Calculated properties

[Meep, on r2SCAN with the gap of HSE06] β-strontium carbodiimide: wire grid's extinction ratio at 193 nm = 13.9 dB, wire grid's transmittance at 193 nm = 45 %
[Meep, on r2SCAN+U with the gap of HSE06] copper vanadium oxide Cu₅V₂O₁₀ (P2₁/c): wire grid's extinction ratio at 193 nm = 36.6 dB, wire grid's transmittance at 193 nm = 27 %
[Meep, on r2SCAN with the gap of HSE06] lutetium rhenium oxide Lu₅Re₂O₁₂ (C2/m): wire grid's extinction ratio at 193 nm = 14.1 dB, wire grid's transmittance at 193 nm = 46 %
[Meep, on r2SCAN] Ag3Pb (I4/mmm): wire grid's extinction ratio at 193 nm = 7.6 dB, wire grid's transmittance at 193 nm = 21 %
[Meep, on r2SCAN] Bi₃Te₂Se₂ (R3̄m): wire grid's extinction ratio at 193 nm = 1.5 dB, wire grid's transmittance at 193 nm = 14 %
[Meep, on r2SCAN+rVV10 with the gap of HSE06] zinc aluminum sulfide Zn₂Al₂S₅ (P2₁): wire grid's extinction ratio at 193 nm = 34.0 dB, wire grid's transmittance at 193 nm = 17 %
[Meep, on r2SCAN+U with the gap of HSE06] Gd2W4O15 (P21/c): wire grid's extinction ratio at 193 nm = 24.2 dB, wire grid's transmittance at 193 nm = 23 %
[Meep, on r2SCAN] intermetallic Sr₂Zn₂Al (Immm): wire grid's extinction ratio at 193 nm = 4.3 dB, wire grid's transmittance at 193 nm = 19 %
[Meep, on r2SCAN+rVV10] intermetallic PrRhIn₄ (Pmma): wire grid's extinction ratio at 193 nm = 12.5 dB, wire grid's transmittance at 193 nm = 28 %
[Meep, on r2SCAN] intermetallic AgSn₄ (Ccce): wire grid's extinction ratio at 193 nm = 4.5 dB, wire grid's transmittance at 193 nm = 26 %
[Meep, on r2SCAN] intermetallic Ho₂Ir₂Al (Immm): wire grid's extinction ratio at 193 nm = 20.8 dB, wire grid's transmittance at 193 nm = 28 %
[Meep, on r2SCAN+rVV10] In₄SbS₈ (Cm): wire grid's extinction ratio at 193 nm = 27.8 dB, wire grid's transmittance at 193 nm = 28 %